| formula | symmetry | method | volume [Å³ per atom] |
|---|---|---|---|
| Al1 Ge1 Ni1 | F4̄3m | AM05 | 14.4 |